Computed values

Calculations on a silicon vacancy close to the interface between a SiO2 overlayer and 4H-SiC(1-100) (2.1 Å into the 4H-SiC from interface 2, at a site bonded to 4 C) with HSE06 (remark: one site in one model; the defect moves or rebonds away from this site; includes a wider rearrangement of the stack; this method missed its lab check) yield a vertical transition level for charge +2 to +1 above the VBM of 4H-SiC of 1.56 eV, a Franck-Condon shift in the final state of the +2 → +1 charge transition of 0.40 eV, a vertical transition level for charge +1 to +2 above the VBM of 4H-SiC of 0.75 eV, a Franck-Condon shift in the final state of the +1 → +2 charge transition of 0.41 eV and a mass-weighted distortion ΔQ (+2/+1) of 0.8 amu^½ Å.
Calculations on C occupying one Si site near the interface between (0001)-oriented 4H-SiC and its Al2O3 overlayer (3.4 Å into the 4H-SiC from interface 1, the Si face, (0001), of 4H-SiC against Al2O3, at a site bonded to 4 C) with HSE06 (remark: one site in one model; one charge is only metastable; this method missed its lab check; includes rebonding) yield a vertical transition level for charge -1 to 0 above the VBM of 4H-SiC of 2.01 eV, a Franck-Condon shift in the final state of the -1 → 0 charge transition of 1.63 eV and a mass-weighted distortion ΔQ (0/-1) of 4.7 amu^½ Å.